Computed values

Compound  Symmetry  Case  Theory  Remark  Result
Zr4TaN4  I4/m, tetragonal  +3% biaxial strain in the (001) plane  LAK  -  mean density of states in a window of roughly ±0.2 eV centred on EF 0.325 states/eV per atom
V6SnPb  Pm-3, cubic  -  LDA (VWN)  -  mean density of states in a window of roughly ±0.2 eV centred on EF 1.643 states/eV per atom
Ca2Au4Zn3Ga  P-4m2, tetragonal  -3% uniaxial strain along [110]  MS-B86bl  doubtful  mean density of states in a window of roughly ±0.2 eV centred on EF 0.397 states/eV per atom
RhAu5  C2/m  -  PBEsol  -  mean density of states in a window of roughly ±0.2 eV centred on EF 0.657 states/eV per atom
Re2Co2Pd2GaAl  P-4m2, tetragonal  -  r2SCAN  -  mean density of states in a window of roughly ±0.2 eV centred on EF 0.538 states/eV per atom; spin polarization near the Fermi level -4.44 %; largest single-site spin moment (m_max) 1.548 μB
Ag4Cu3Al  I4/mmm, tetragonal  +2.4% uniaxial strain along [001]  PBEsol  -  mean density of states in a window of roughly ±0.2 eV centred on EF 0.284 states/eV per atom; E(ε) − E(0) 1.572 meV/atom; uniaxial normal stress (compression negative) 1.392 GPa
Sc2Cd  I4/mmm  -  LAK  -  mean density of states in a window of roughly ±0.2 eV centred on EF 1.325 states/eV per atom; avg. Fermi velocity vF 2.731 10⁵ m/s
AgBi  Cmcm, orthorhombic  on the lattice of AgSn  rSCAN  -  mean density of states in a window of roughly ±0.2 eV centred on EF 0.372 states/eV per atom; avg. Fermi velocity vF 10.80 10⁵ m/s
U2NiAgSn2  P-6m2, hexagonal  -  HSE06  -  mean density of states in a window of roughly ±0.2 eV centred on EF 0.431 states/eV per atom; spin polarization near the Fermi level 26.97 %; largest single-site spin moment (m_max) 2.137 μB
Ir2PtGa3  P4/mmm, tetragonal  -  HSE06  -  mean density of states in a window of roughly ±0.2 eV centred on EF 0.339 states/eV per atom
Sn3Te4  R-3m, rhombohedral  +1.5% biaxial strain in the (0001) plane  rVV10  -  mean density of states in a window of roughly ±0.2 eV centred on EF 0.376 states/eV per atom; E(ε) − E(0) 2.819 meV/atom; mean in-plane stress σ∥ (positive = tensile) 0.850 GPa
Ti2CoPd2Si4  P-3m1, trigonal  -  r2SCAN  -  mean density of states in a window of roughly ±0.2 eV centred on EF 0.578 states/eV per atom; Voigt–Reuss–Hill shear modulus 24.13 GPa; E_VRH 68.88 GPa; elastic constant C11 234.2 GPa; elastic constant C12 128.8 GPa; elastic constant C13 115.6 GPa
Sr2Pd4As3Pb  P-4m2, tetragonal  -2.25% biaxial strain in the (110) plane  r2SCAN  -  mean density of states in a window of roughly ±0.2 eV centred on EF 0.513 states/eV per atom; mean in-plane stress σ∥ (positive = tensile) -2.523 GPa
ZrRhAl5  P4/mmm  -  HSE06  -  mean density of states in a window of roughly ±0.2 eV centred on EF 0.230 states/eV per atom
InBi  P4/nmm  +4.5% biaxial strain in the (100) plane, other dimensions held  PBEsol  -  mean density of states in a window of roughly ±0.2 eV centred on EF 0.309 states/eV per atom; E(ε) − E(0) 29.46 meV/atom; mean in-plane stress σ∥ (positive = tensile) 3.122 GPa
DyPtPb  F-43m  -  PBEsol+SOC  not the ground state  mean density of states in a window of roughly ±0.2 eV centred on EF 3.082 states/eV per atom; largest single-site spin moment (m_max) 4.626 μB; maximum on-site orbital magnetic moment (absolute value) 3.189 μB
CoPtNi2Si5  Imm2  +1.5% biaxial strain in the (001) plane  r2SCAN  -  mean density of states in a window of roughly ±0.2 eV centred on EF 0.371 states/eV per atom; E(ε) − E(0) 3.114 meV/atom; mean in-plane stress σ∥ (positive = tensile) 2.559 GPa
NbVRu3Si2  R3m, rhombohedral  +2% biaxial strain in the (0001) plane  AM05  -  mean density of states in a window of roughly ±0.2 eV centred on EF 0.118 states/eV per atom
InAl4NAs4  R3m, rhombohedral  on the lattice of InAl4NP4  r2SCAN  -  mean density of states in a window of roughly ±0.2 eV centred on EF 0.041 states/eV per atom
TaIr  Pm-3m, cubic  -  r2SCAN  -  mean density of states in a window of roughly ±0.2 eV centred on EF 1.210 states/eV per atom; avg. Fermi velocity vF 5.073 10⁵ m/s
RuNiAl2  P4/mmm  -  GAM  -  mean density of states in a window of roughly ±0.2 eV centred on EF 0.379 states/eV per atom; avg. Fermi velocity vF 4.974 10⁵ m/s; Voigt–Reuss–Hill shear modulus 114.4 GPa; E_VRH 281.0 GPa; elastic constant C11 279.7 GPa; elastic constant C12 125.8 GPa
Au2AlBO4  I-4, tetragonal  -  TPSS  -  mean density of states in a window of roughly ±0.2 eV centred on EF 0.456 states/eV per atom
NaDySSe  R3m, rhombohedral  -  r2SCAN  -  mean density of states in a window of roughly ±0.2 eV centred on EF 0.805 states/eV per atom; avg. Fermi velocity vF 0.529 10⁵ m/s; spin polarization near the Fermi level -98.84 %; largest single-site spin moment (m_max) 4.788 μB
Ti4TaSi5  P4/mmm, tetragonal  -  r2SCAN  -  mean density of states in a window of roughly ±0.2 eV centred on EF 0.544 states/eV per atom